Task: estimate the HSEsol result for VSn2(101) (I4/mcm) (thickness t = 4.1 Å) (remark: doubtful: it includes the strain energy of another functional's geometry).
Answer: surface energy 0.94 J/m2

Q: What does HSE06 give for a neutral antimony-site vacancy (next to 3 Sc and 3 Y) in Y5Sc3Sb8 (R-3m) (32-atom supercell)?
A: The computed gap between filled and empty levels is 0.000 eV.

Q: What does PBE0 give for a lithium-for-sodium substitution (site 1 of 2) in KNa2LaCl6 (R3) (substituted fraction x = 1/6)?
A: The computed widest gap near the Fermi level is 7.512 eV and the computed gap between filled and empty levels is 7.512 eV.

Q: What does PBEsol give for LaZnSi (P63/mmc)?
A: The bulk modulus is 84 GPa.